At the PBE0-D3(BJ)/SMD//B3LYP-D4 level, the SiH3-SiH3 silicon cluster model with its Si-Si bond oxidized by H2SO5 in aqueous solution (concerted oxidation pathway, 3 extra explicit waters, 1 mol L⁻¹ pre-associated etchant) (remark: this method missed its lab check) shows a log10 of the reaction rate per bond in 1/s from the Eyring equation at 25 °C with the preassociated etchant complex at 1 M of -7.9.

At the PBE0-D3(BJ)/SMD//B3LYP-D4 level, aqueous-phase Hf–O bond scission by HF + H3O⁺ in the HfO2 model cluster Hf(OH)F2-OHf(OH)3 (3 additional explicit water molecules, 1 M preassociated etchant, incoming ligand binds to the metal first) (remark: this method missed its lab check; the change with temperature is unreliable; the metal has fewer neighbors than in many solids, so may react far more easily than its film; the metal may hold too few waters; ωB97M-V's barriers on metals are below measured ones; forms with a further bridge, which can be much lower, were left out) shows a log10 of the reaction rate per bond in 1/s from the Eyring equation at 80 °C with the preassociated etchant complex at 1 M of 3.5.

At the LC-ωPBE-D3(BJ)/SMD//B3LYP-D4 level, the aqueous cleavage of the Si-F bond of Si(SiH3)3-F (a cluster model of silicon after a halogen's etch) by OH⁻ (6 further explicit waters, etchant at 1 mol/L, associative path) (remark: this method missed its lab check; the change with temperature is unreliable) shows a log10 k (Eyring, per bond, k in s⁻¹, 80 °C, 1 M etchant) of 10.3.

According to DLPNO-CCSD(T)/CBS//B3LYP-D4 plus ωB97M-V/SMD solvation, the scission of the Si-N bond of Si(NH2)3-NH2 (a Si3N4 model cluster) by OH⁻ in aqueous solution (plus 2 explicit H2O, etchant conc. 1 M, proceeding associatively) (remark: this method missed its lab check; the change with temperature is unreliable; ωB97M-V's Si-N barriers are far below those from measured etch rates) has a log10 k (Eyring, per bond, k in s⁻¹, 80 °C, 1 M etchant) of 0.5.